Simulation summary

H3PO4-promoted hydrolytic cleavage of the Si(OH)2-NH bond (Si–N) in cyclic Si(OH)2NH(SiH2NH)2 (a cluster model for silicon nitride) in water, 3 further explicit waters, etchant at 1 mol/L, an alternative to the lowest path found, associative path; ωB97M-V/C-PCM//B3LYP-D4 (remark: this method missed its lab check; ωB97M-V's Si-N barriers are far below those from measured etch rates); Gibbs energy barrier at 25 °C (largest rise from the reactants or any minimum reached first): 46.3 kJ/mol
cubic rocksalt (B1) GaN with zinc and niobium substituting 4.17% and 2.08% of the cations, respectively, stress-free, one quasi-random Ga45Zn2NbN48 cell; r2SCAN+rVV10 (remark: the same calculation in HSE06 missed its lab check); calculated band gap (counting any defect levels): 0.9 eV
interstitial carbon near the 4H-SiC(1-100)/SiO2 interface, 1.1 Å into the amorphous SiO2 from interface 1, bonded to 1 C + 1 O at charge +2, bonded to 1 O + 2 Si at charge -2; HSE06 (remark: one site in one model; this method missed its lab check); isotropic C-13 hyperfine coupling of the atom with the most spin (charge state +1): 99.7 MHz
low-cristobalite SiO2 (101) facet terminated by single silanols at 4.9/nm², Si atom (in a molecule with no bond to the surface; bonded to 3 H and N) of intact adsorbed SiH3(NiPr2), coverage 0.61 per nm²; r2SCAN on r2SCAN+rVV10 geometries; Bader charge of Si (ground state): 2.73 e; Bader charge of Si (with the core hole, counting its charge): 2.05 e; adsorbate's gain of Bader electrons with the core hole (which overstates the charge transfer): 0.07
gaseous Co(C2H4)2, name: bis(ethylene)cobalt; ωB97M-V without VV10//ωB97X-D3(BJ) (remark: not checked against measurements; spin-contaminated); mean static electronic polarizability: 13.3 Å³
amorphous In-Ga-Zn oxide (In:Ga:Zn = 4:1:1), O atom (neighbours Ga at 1.86 Å (which has 4 O), Zn at 2.12 Å (4 O), In at 2.16 Å (5 O), Zn at 2.18 Å (4 O); 2.54 Å from the defect) at an O vacancy (charge +2; the missing O was bonded to 1 In, 1 Ga and 2 Zn; nearest metals In at 2.3 Å, Zn at 2.4 Å, Zn at 2.5 Å, Ga at 3.1 Å and Zn at 3.2 Å); LAK with a full core hole on r2SCAN geometries (remark: such values missed their lab check; a learned potential made the glass; includes a lasting rearrangement of the glass); shift of the onset of the O K-edge absorption (relative to the same atom without the defect): -0.27 eV; shift of the centroid of the O K-edge absorption (relative to the same atom without the defect): 0.04 eV
SiO2 on a Si(110) substrate, Si dangling bond (backed by three Si, a centre of the Pb family) near the interface, 0.7 Å into the Si from interface 2, total charge 0, reaction: Si• + HF → Si-F + H; HISS (remark: one path at one site in one model; the released atom ends up bonded, not free; an end point may not be fully relaxed; more than one step, with one saddle converged; not checked against measurements); reverse barrier: 1.13 eV
a-In-Ga-O (cation ratio In:Ga = 1:1), In atom (bonded to 5 O and 1 H; to 6 O without the defect; 1.95 Å from the defect) at an O vacancy holding two H (charge +2; as one H on metal and a hydroxyl; the missing O was bonded to 1 In and 2 Ga; nearest metals In at 2.0 Å, Ga at 2.2 Å, Ga at 2.2 Å, Ga at 3.2 Å and In at 3.3 Å); r²SCAN (remark: such values missed their lab check, which had only other elements; a learned potential made the glass; the structure isn't a minimum in HSE06); quadrupole coupling C_Q of ¹¹⁵In: 137 MHz; field-gradient asymmetry η: 0.66